First-principles data

rev-vdW-DF2 run on MoO(HCl)NCl3 adsorbed on Mo/N-terminated β-Mo2N(001) (remark: some starts fell apart, so it may be short-lived) finished: intra-adsorbate Mo–N bond length = 2.05 Å, intra-adsorbate Mo–O bond length = 1.90 Å